Calculated properties

According to r2SCAN+rVV10, barium diselenide [No. 15] has an energy of formation of -1.63 eV/atom.

According to HSEsol, Ca2PdSn(SO4)6 [No. 146] has an energy of formation of -1.66 eV/atom.

According to DFT (r2SCAN), magnesium tantalate [No. 162] has an energy of formation of -3.06 eV/atom.

According to DFT (r2SCAN), HfTi2Sn3B2O9N2 [P312] has an energy of formation of -2.33 eV/atom.

At the r2SCAN+rVV10 level, CaSn2Te4 [No. 166] shows an energy of formation of -0.64 eV/atom.

At the r2SCAN+rVV10 level, Mg3Sc6Hf2Te16 [R3m] shows an energy of formation of -1.22 eV/atom.

In experiments on Cu2Se (α), the formation enthalpy is -59.3 kJ/mol (298.15 K, direct synthesis calorimetry). According to DFT (r2SCAN), cuprous selenide [No. 15] has an energy of formation of -0.02 eV/atom.

According to r2SCAN+rVV10, Cs2ZnO2 [No. 72] has an energy of formation of -1.47 eV/atom.